DFT results

When triclinic In2GaAlSb3P in P1, No. 1 is calculated with HSE06 hybrid DFT (remark: doubtful: it includes the strain energy of another functional's geometry), the mixing energy relative to In2GaAlP4 and In2GaAlSb4 in the I-4 structure is 26.84 meV/atom.